First-principles data

We ran HSE06+D3(BJ) on Na2PtI6 (R-3) (-3% uniaxial strain along [11-20]) and found that its calculated bandgap energy is 1.64 eV.

When ScTi2Si2 (P4/mbm) is calculated with HSE12s, the calculated bandgap energy is 0.00 eV.

We ran r²SCAN on CsNbF<sub>3</sub> (Pm-3m) (remark: doubtful: a missing or small moment may come from starting with too little spin, or none) and found that its calculated bandgap energy is 0.00 eV.

When Na<sub>3</sub>TeF (Pm-3m) is calculated with DSH, the calculated bandgap energy is 4.05 eV.

We ran HSE on Cu<sub>2</sub>HgGeSe<sub>2</sub>Te<sub>2</sub> (Fmm2) (-0.8% biaxial strain in the (010) plane) (remark: doubtful) and found that its calculated bandgap energy is 0.37 eV.

When B<sub>4</sub>P<sub>3</sub>Sb (Amm2) is calculated with MN15, the calculated bandgap energy is 2.58 eV.

When Mg7In (Fm-3m) is calculated with PBEsol+D3, the calculated bandgap energy is 0.00 eV.

When TiReSn2S8 (C2/m) (on the lattice of ZrReSn2S8) is calculated with HSE, the calculated bandgap energy is 0.00 eV.

We ran vdW-DF3-opt1 on Sr<sub>3</sub>Sc<sub>2</sub>O<sub>6</sub> (I4/mmm) (-1.2% biaxial strain in the (001) plane) and found that its calculated bandgap energy is 2.54 eV.

We ran r2SCAN+D3(BJ) on Zn<sub>2</sub>GeO<sub>4</sub> (Imma) (on the lattice of Zn2SiO4) and found that its calculated bandgap energy is 1.94 eV. As measured, unstrained Zn2GeO4 (R-3) has a band gap of 4.68 eV.

We ran PBEsol+D3(BJ) on AsSeCl (R3m) and found that its calculated bandgap energy is 1.01 eV.

We ran DSH on ordered KAuSe<sub>0.5</sub>S<sub>1.5</sub> (Amm2) and found that its calculated bandgap energy is 2.34 eV.